Calculated properties

Compound & System & Theory & Result \\
\hline
B substituting for one Al atom at a depth of 2.9 Å in Al-terminated NiAl(100) & - & rev-vdW-DF2 & z(B) − z(top atoms of clean surface) -3.36 Å; off-site displacement of B 0.56 Å; shortest B–Ni distance 2.11 Å; shortest B–Al distance 2.42 Å; AIM atomic charge q_B -0.26 e; largest atomic displacement in the host lattice 0.67 Å \\
interstitially dissolved subsurface B in TiN(100) & B in its lowest-energy position at depths up to 2.15 Å, 1.4 atoms nm⁻² & rev-vdW-DF2 & z(B) − z(top atoms of clean surface) -0.69 Å; shortest B–N distance 1.53 Å; shortest B–Ti distance 2.05 Å; AIM atomic charge q_B 1.62 e \\
atomic B on ferromagnetic Ni(100) facets & 1.8 B/nm², most stable site & rev-vdW-DF2 & z(B) − z(top atoms of clean surface) 0.52 Å; shortest B–Ni distance 1.90 Å; AIM atomic charge q_B 0.01 e; slab magnetic moment change -1.8 μB \\